Computed values

AgCu2I4 [P-42m], neutral iodine self-interstitial, 28-atom cell, from the pure elements by DFT-r2SCAN → formation energy E_f 0.98 eV